DFT results

Sr2ZrRuO6 (I4/m, #87), +3.6% uniaxial strain parallel to [100] | WC | density of states within about 0.2 eV of the Fermi level 0.262 states/eV per atom | spin polarisation near the Fermi level -93.75 % | largest spin moment on one atom 1.226 μB
NbTaAl6 (C2/m, #12), +2% biaxial strain in (001), no Poisson relaxation | r²SCAN+rVV10 | density of states within about 0.2 eV of the Fermi level 0.129 states/eV per atom
In2TeN (Imma, #74) | SCAN | density of states within about 0.2 eV of the Fermi level 0.403 states/eV per atom
Ta2CP (P63/mmc, #194) | DFT-LDA | density of states within about 0.2 eV of the Fermi level 0.287 states/eV per atom